DFT results

At the DFT (r2SCAN) level, Ni substituting for Co in Sc2Ru3Co in R-3m (1 in 4) shows a lattice constant a of 5.119 Å, a lattice constant c of 12.32 Å, a mean distance from the doped site to its 6 nearest neighbours of 2.533 Å and a change in volume per atom of -0.095 %.
According to optB88-vdW, a (110)-oriented surface of Ti₅Ru₄Rh in P4/mmm (8.6 Å thick film) has a density of states within about 0.2 eV of the Fermi level of 0.708 states/eV per atom.
According to r²SCAN+D3(BJ)-ATM, Sc4ZnN3 in P63/mmc has a density of states within about 0.4 eV of the Fermi level of 0.359 states/eV per atom.
At the WC level, Vac(Y)× (site 1 of 2) in YScN₂ in Pmmm (24 atoms per supercell, pure elements as reference) (remark: doubtful: it includes the strain energy of another functional's geometry) shows a defect formation energy of 9.14 eV.
According to hybrid DFT (HSE06), Vac(Ag)× in La₃Pt₇Ag₂ in C2/m (36 atoms per supercell, pure elements as reference) (remark: doubtful: it includes the strain energy of another functional's geometry) has a defect formation energy of -0.30 eV.
According to PET-MAD-S 1.6 (machine-learned potential), La₄PtSeTe₂ in Imma has a volume of 31.3 Å³ per atom.
At the DFT (r2SCAN) level, CdIrSn₂ in Cmcm shows a density of states within about 0.4 eV of the Fermi level of 0.307 states/eV per atom.
At the HSE03 level, CdGeTeO₆ in P312 shows a computed widest gap near the Fermi level of 3.525 eV and a computed gap between filled and empty levels of 3.525 eV.
According to DFT (PBEsol), Mg2Cd3Te5 in I-4m2 has an energy of formation of -0.55 eV per atom.
At the PBEsol+DMFT level, a (0001)-oriented surface of CrRh₃ in P6₃/mmc (8.4 Å thick film) shows a largest lasting moment of a d shell in the paramagnet of 3.732 μB and a largest instantaneous moment of a d shell of 3.950 μB.
According to DFT (LDA), Ge(In) in Au₂In in Cmc2₁ (substituted fraction x = 1/12) has a density of states within about 0.4 eV of the Fermi level of 0.266 states/eV per atom.
At the PET-OMAD-S (machine-learned potential) level, the (110) surface of YSc2In2N5 in I4/mmm (7.0 Å film) shows a surface energy of 0.99 J/m².